Calculated properties

RPA@r2SCAN predicts that NaCl-type tin selenide (remark: doubtful: it includes the strain energy of another functional's geometry) has a ΔE relative to I4/mmm of -27.37 meV atom⁻¹.